Computed values

Formula, Symmetry, System, Functional, Result
Ti2Sb2TeSe, Imm2, at 0.5 GPa, PBEsol+DMFT, highest long-lived on-site d-electron moment in the paramagnetic (PM) phase 0.064 μB; highest instantaneous on-site magnetic moment of the d electrons 1.609 μB; effective mass enhancement 1.123
CsRbCdFeH6, P3m1, -, PBEsol+DMFT, highest long-lived on-site d-electron moment in the paramagnetic (PM) phase 0.024 μB; highest instantaneous on-site magnetic moment of the d electrons 1.327 μB
Ru-Ir-Co compound Ru4IrCo, "P3m1, trigonal", under uniaxial strain of -0.8% in the [11-20] direction, PBEsol+DMFT, highest long-lived on-site d-electron moment in the paramagnetic (PM) phase 0.556 μB; highest instantaneous on-site magnetic moment of the d electrons 1.595 μB; effective mass enhancement 1.478
lithium silver chromium oxide LiAgCrO4, "I-4, tetragonal", under uniaxial strain of +1.2% in the [001] direction, PBEsol+DMFT, highest long-lived on-site d-electron moment in the paramagnetic (PM) phase 0.000 μB; highest instantaneous on-site magnetic moment of the d electrons 1.688 μB